First-principles data

When a substitutional cadmium impurity in face-centered cubic Co is calculated with RPBE, the solute local moment is -0.1 Bohr magnetons and the defect-induced magnetic moment change ΔM is -2.7 Bohr magnetons.
We ran r2SCAN+rVV10 on a loss peak (mostly the Si-H stretch of SiH2 bonded to two Si; the lower in wavenumber of 2 such) in the infrared difference spectrum (after less before, reacting groups only, field normal to the surface, 20 cm-1 line width) of the step H* + H* → H2(g) (with both atoms from the first of two neighbouring top atoms that aren't dimerised (SiH-H and SiH-H); each site atom also has an outer H) on H-covered Si(001)-2×1 (2.4 nm² cell) (remark: not checked against measurements; the product may have lower forms) and found that its loss of infrared intensity per cell, expressed as that of a single line of equal height is 2.0 km/mol.
When an F atom (in F5W; bonded to W; accepting an H bond from O; one of 4 alike) of the adsorbed product of the step O-H* + WF6 → O-WF5* + HF on dimerized Ge(100) (2×1) fully covered by OH/H pairs, one per dimer, with the OH groups in line along one side of the row (adsorbed at an areal density of 0.78/nm²) is calculated with r2SCAN on r2SCAN+rVV10 geometries (remark: the product may have lower forms; less sure, as electrons probably drifted into a level that the hole pulls down), the final-state partial charge on F from Bader analysis, including the charge of the core hole is 0.04 e and the Bader electron gain ΔN of the adsorbate in response to core ionization (overestimates the transferred charge) is 0.37.
When an O atom (bonded to 3 Ga; 2.88 Å from the defect) (the higher in coupling of 2 such) at an O vacancy holding two H (charge 0; as two H on metals; the missing O was bonded to 3 Ga; nearest metals Ga at 1.9 Å, Ga at 1.9 Å, Ga at 2.1 Å, Ga at 3.1 Å and Ga at 3.6 Å) in In-Ga-O in the amorphous phase (In:Ga at. ratio 1:5) is calculated with HSE06 on r2SCAN geometries (remark: such values missed their lab check; a learned potential made the glass), the ¹⁷O QCC (C_Q) is 6.20 MHz.
When a Ge atom (bonded to 4 H) of intact adsorbed GeH4 on (001) facet of monoclinic-phase HfO$_2$, fluorinated to 7.6 bridging F per nm² (adsorbed at an areal density of 0.95/nm²) is calculated with r2SCAN ΔSCF on r2SCAN+rVV10 geometries (remark: not checked against measurements; one of several forms of this termination; the surface is metastable, as it has a lower form; a 3p hole stands in for the 3d one), the germanium 3d5/2 core-electron binding energy shift (ΔCEBE) from Ge bonded to 4 H in gaseous GeH$_4$ is -0.25 eV, the initial-state component of the Ge 3d5/2 binding energy shift with respect to Ge coordinated by 4 H atoms in gaseous GeH$_4$ is 1.03 eV and the final-state component ΔE$_{final}$ of the Ge 3d5/2 shift from Ge bonded to 4 H in GeH$_4$ gas is -1.28 eV.
We ran harmonic transition-state theory on r2SCAN+rVV10//rev-vdW-DF2 on the surface reaction C$_2$H$_4$(a) → CH$_2$CH(a) + H(a) on the Si termination of HfSi(210) (unit cell axes b < c < a) (remark: the same calculation in rev-vdW-DF2 missed its lab check on barriers) and found that its log10 of the rate constant of the forward reaction in s⁻¹ at 200 °C is 5.5, its log10 of the rate constant of the forward reaction in s⁻¹ at 300 °C is 6.6, its log10 of the rate constant of the forward reaction in s⁻¹ at 400 °C is 7.4, its 300 °C reverse rate constant per site at unit coverages, log10(k/s⁻¹) is 5.1 and its log10 of the reactive sticking probability at 300 °C is -1.5.
We ran rev-vdW-DF2 on the AbbA BccB-to-AbbA CaaC sliding path of the Te-Ga-Ga-Se-Se-Ga-Ga-Te (bottom to top) Ga$_2$SeTe bilayer of GaSe-type layers (anion positions in capital letters, lowest atomic plane first) (remark: not checked against measurements) and found that its unit-cell parameter frozen at the single-layer value is 3.945 Å, its Δ(V$_{vac}$,top − V$_{vac}$,bottom) is 27.4 mV, its switchable 2D polarisation (half the magnitude of the change in vertical dipole per unit area) is 0.121 pC/m, its monolayer C$_{11}$^2D is 63.9 N/m and its monolayer C$_{12}$^2D is 13.8 N/m.
When a surface Ta atom (bonded to 5 N, and to C of the adsorbate; 2.6 Å below the adsorbate-free surface's top heavy atom) beside reacted CF (split into C (on N and Ta) and F (on Ta)) on clean, distorted cubic TaN(100) surface (adsorbed at an areal density of 0.65/nm²) is calculated with r2SCAN on r2SCAN+rVV10 geometries (remark: the thin slab distorts; the surface is metastable, as it has a lower form; other products may be lower), the net Bader charge of the tantalum atom in the ground state is 1.46 e and the final-state partial charge on Ta from Bader analysis, including the charge of the core hole is 0.94 e.